Calculated properties

a shorted capacitor of wurtzite Al0.67Sc0.33N (0001) between Pt(111) electrodes, 8 cation planes thick, ordered alloy with zigzag chains of the rarer cation, fcc Pt strained to fit the film, abrupt single-domain model, with Al in place of the metal of the electrode's first plane at its top interface, polarized away from the top interface, at the interface that the polarization points toward | r2SCAN+rVV10 (remark: not checked against measurements; an electrode reconstructed) | distance from the film's outermost cations to the electrode's first plane: 2.40 Å | buckling of the electrode's first plane: 0.10 Å | Bader charge of the nearer half of the electrode: -9.16 e/nm² | mean Bader charge of the film's outermost N: -2.17 e | greatest height of the film's N beyond its outermost cations: -0.44 Å
(001)-oriented polar orthorhombic Hf0.5Zr0.5O2 (space group Pca2_1) between short-circuited (110)-oriented molybdenum electrodes, 8 cation planes thick, ordered alloy, bcc Mo strained to fit the film, abrupt single-domain model, polarization counted from cubic fluorite, with Ti in place of the metal of the electrode's first plane at its top interface, polarized away from the top interface, at the interface that the polarization points away from | r2SCAN+rVV10 (remark: not checked against measurements) | distance from the film's outermost cations to the electrode's first plane: 2.82 Å | buckling of the electrode's first plane: 0.25 Å | Bader charge of the nearer half of the electrode: 6.09 e/nm² | mean Bader charge of the film's outermost O: -1.40 e | greatest height of the film's O beyond its outermost cations: 1.69 Å